DFT results

r2SCAN+rVV10 predicts that hexagonal HgWSe$_{2}$ in P-6m2, no. 187 has a compression modulus of 44 GPa. DFT-PBEsol gives trigonal Zr$_{4}$Mo$_{4}$Ge$_{3}$C$_{5}$ in P-3m1, no. 164 a compression modulus of 208 GPa. r2SCAN+U predicts that triclinic Cu$_{3}$MoO$_{6}$ in P1, no. 1 has a compression modulus of 84 GPa. DFT-r2SCAN gives rhombohedral Ni$_{3}$Ga$_{2}$SbO$_{8}$ in R-3m, no. 166 a compression modulus of 188 GPa.